crystal, case, functional, remark, "common logarithm of the net per-site reaction rate in s⁻¹ at 150 °C, competition from other reactions ignored", "common logarithm of the net per-site reaction rate in s⁻¹ at 250 °C, competition from other reactions ignored", "common logarithm of the net per-site reaction rate in s⁻¹ at 350 °C, competition from other reactions ignored"
amorphous SiO2 surface bearing 4.1 OH groups per nm², "reaction O-H* + Hf(MeCp)2Me(OMe) → O-Hf(MeCp)2(OMe)* + CH4 (Hf(MeCp)2Me(OMe) = methoxo(methyl)bis(methylcyclopentadienyl)hafnium) at a full inhibitor layer of (dimethylamino)trimethylsilane (bound by SiMe3(NMe2) + H* → SiC3H9* + C2H7N; 2.8 per nm²), less one molecule per cell,, 1.45 nm² slab cell, gas phase at 10 Pa", transition-state theory on HSE06-D3(BJ)//r2SCAN+rVV10, not checked against measurements; one patch of a glass that a learned potential made; the slab has a lower form; with estimated vibrations, -9.0, -8.0, -7.3